Computed values

## tetragonal SrAgSn$_{3}$ (#107)
r2SCAN results
reflectivity (450 nm): 60 %
reflectivity (550 nm): 58 %
reflectivity (633 nm): 54 %
reflectivity (650 nm): 53 %

## orthorhombic CaY$_{2}$Te$_{3}$ (#71)
r2SCAN+rVV10 results
reflectivity (450 nm): 16 %
reflectivity (550 nm): 10 %
reflectivity (633 nm): 13 %
reflectivity (650 nm): 16 %

## monoclinic LaAuGa (#12)
r2SCAN results
reflectivity (450 nm): 48 %
reflectivity (550 nm): 54 %
reflectivity (633 nm): 54 %
reflectivity (650 nm): 54 %

## TiNiSi-type MnCoSi
r2SCAN results
reflectivity (450 nm): 51 %
reflectivity (550 nm): 54 %
reflectivity (633 nm): 54 %
reflectivity (650 nm): 54 %

## rhombohedral Ti$_{4}$Co$_{3}$Rh (#166)
r2SCAN results
reflectivity (450 nm): 53 %
reflectivity (550 nm): 50 %
reflectivity (633 nm): 48 %
reflectivity (650 nm): 48 %

## Zr4Ir2In5 (P2/m)
r2SCAN results
reflectivity (450 nm): 51 %
reflectivity (550 nm): 54 %
reflectivity (633 nm): 55 %
reflectivity (650 nm): 56 %

## cubic WMn$_{4}$Ru (#216)
r2SCAN results
reflectivity (450 nm): 59 %
reflectivity (550 nm): 62 %
reflectivity (633 nm): 63 %
reflectivity (650 nm): 63 %

## cubic HfZrMo$_{4}$ (#216)
r2SCAN results
reflectivity (450 nm): 62 %
reflectivity (550 nm): 65 %
reflectivity (633 nm): 64 %
reflectivity (650 nm): 64 %